DFT results

compound  space group  theory  mean Bader basin volume (Cs) [Å³]  mean Bader basin volume (Hf) [Å³]  mean Bader basin volume (Se) [Å³]
Cs₄HfSe₄  I-42m  r²SCAN+rVV10  41.1  15.1  47.5